Fe2CoZnN (P4/mmm)
functional: r²SCAN
PDOS(E_F) of iron 3d orbitals per eV per atom of Fe: 0.81
PDOS(E_F) of cobalt 3d orbitals per eV per atom of Co: 0.71
PDOS(E_F) of zinc 3d orbitals per eV per atom of Zn: 0.015
PDOS(E_F) of nitrogen 2p orbitals per eV per atom of N: 0.10

LiMnH3 (Pmmn, #59)
functional: r²SCAN
PDOS(E_F) of manganese 3d orbitals per eV per atom of Mn: 0.67
PDOS(E_F) of hydrogen 1s orbitals per eV per atom of H: 0.014

YRh2In2 (P2_1/m, #11)
functional: r²SCAN
PDOS(E_F) of yttrium 4d orbitals per eV per atom of Y: 0.50
PDOS(E_F) of rhodium 4d orbitals per eV per atom of Rh: 0.53
PDOS(E_F) of indium 5s orbitals per eV per atom of In: 0.058
PDOS(E_F) of indium 5p orbitals per eV per atom of In: 0.43

Ag3F4 (I4/mmm, #139)
functional: r²SCAN
PDOS(E_F) of silver 4d orbitals per eV per atom of Ag: 0.87
PDOS(E_F) of fluorine 2p orbitals per eV per atom of F: 0.33

PdCuAl2 (P4/mmm)
functional: r²SCAN
PDOS(E_F) of palladium 4d orbitals per eV per atom of Pd: 0.11
PDOS(E_F) of copper 3d orbitals per eV per atom of Cu: 0.057
PDOS(E_F) of aluminum 3p orbitals per eV per atom of Al: 0.22

FeRhPd6 (P4/mmm)
functional: r²SCAN
PDOS(E_F) of iron 3d orbitals per eV per atom of Fe: 0.74
PDOS(E_F) of rhodium 4d orbitals per eV per atom of Rh: 2.01
PDOS(E_F) of palladium 4d orbitals per eV per atom of Pd: 0.70

YbPdSn (Pnma)
functional: r²SCAN
PDOS(E_F) of ytterbium 5d orbitals per eV per atom of Yb: 0.41
PDOS(E_F) of ytterbium 4f orbitals per eV per atom of Yb: 1.38
PDOS(E_F) of palladium 4d orbitals per eV per atom of Pd: 0.21
PDOS(E_F) of tin 5s orbitals per eV per atom of Sn: 0.035
PDOS(E_F) of tin 5p orbitals per eV per atom of Sn: 0.58

ZrPdGa (P6_3/mmc, #194)
functional: r²SCAN
PDOS(E_F) of zirconium 4d orbitals per eV per atom of Zr: 0.70
PDOS(E_F) of palladium 4d orbitals per eV per atom of Pd: 0.20
PDOS(E_F) of gallium 4s orbitals per eV per atom of Ga: 0.034
PDOS(E_F) of gallium 4p orbitals per eV per atom of Ga: 0.39

Co21Sn2B6 (Fm-3m, #225)
functional: r²SCAN
PDOS(E_F) of cobalt 3d orbitals per eV per atom of Co: 1.10
PDOS(E_F) of tin 5s orbitals per eV per atom of Sn: 0.077
PDOS(E_F) of tin 5p orbitals per eV per atom of Sn: 0.22
PDOS(E_F) of boron 2p orbitals per eV per atom of B: 0.26

ZrRuSn (P-62m, #189)
functional: r²SCAN
PDOS(E_F) of zirconium 4d orbitals per eV per atom of Zr: 0.25
PDOS(E_F) of ruthenium 4d orbitals per eV per atom of Ru: 0.53
PDOS(E_F) of tin 5s orbitals per eV per atom of Sn: 0.013
PDOS(E_F) of tin 5p orbitals per eV per atom of Sn: 0.20

MnCo5Pt6 (P2/m)
functional: r²SCAN
PDOS(E_F) of manganese 3d orbitals per eV per atom of Mn: 0.23
PDOS(E_F) of cobalt 3d orbitals per eV per atom of Co: 0.84
PDOS(E_F) of platinum 5d orbitals per eV per atom of Pt: 0.30

Mo2Ni3Ge (P6_3/mmc, #194)
functional: r²SCAN
PDOS(E_F) of molybdenum 4d orbitals per eV per atom of Mo: 0.86
PDOS(E_F) of nickel 3d orbitals per eV per atom of Ni: 0.63
PDOS(E_F) of germanium 4s orbitals per eV per atom of Ge: 0.032
PDOS(E_F) of germanium 4p orbitals per eV per atom of Ge: 0.16